DFT results

When a sheet of Ni2PClBr2 [Pmm2] (2 layers) is calculated with LDA (remark: doubtful), the work function Φ is 5.75 eV.
When a F-for-S substitution in a sheet of SnSSe (25% F doping) is calculated with PBE (remark: doubtful), the work function Φ is 5.05 eV.
We ran PBEsol on the (010) face of AgMgN [Pnma, no. 62] (thickness t = 3.6 Å) (remark: doubtful) and found that its work function Φ is 4.05 eV.
We ran LDA on the (001) face of B20 rhodium germanide [P213, no. 198] (thickness t = 12.1 Å) and found that its work function Φ is 4.80 eV.
We ran LDA on the (100) face of SnFeMn2 [Ama2, no. 40] (thickness t = 8.6 Å) and found that its work function Φ is 4.39 eV.
We ran PBE on the (010) face of Bi3SbSe3Te3 [Cm, no. 8] (thickness t = 6.3 Å) and found that its work function Φ is 4.65 eV.
When the (100) face of tetragonal tin monophosphide (thickness t = 7.7 Å) is calculated with PW91, the work function Φ is 4.55 eV.
When the (001) surface of In [Im-3m] (5.6 Å film) is calculated with LDA (remark: doubtful), the work function Φ is 4.31 eV. When In (I4/mmm) is measured, the work function is 4.2 eV.
When the (111) surface of L12 La3In [Pm-3m] (11.7 Å film) is calculated with PBE, the work function Φ is 3.05 eV.
We ran PBE on the (100) face of PtRb2S2 [Immm, no. 71] (thickness t = 3.7 Å) and found that its work function Φ is 3.08 eV.
When the (001) face of Zn2C [P42/mnm, no. 136] (thickness t = 8.2 Å) is calculated with r2SCAN, the work function Φ is 4.56 eV.
We ran revPBE on the (11-20) face of MnCdTe2 [P-3m1, no. 164] (thickness t = 6.2 Å) and found that its work function Φ is 4.63 eV.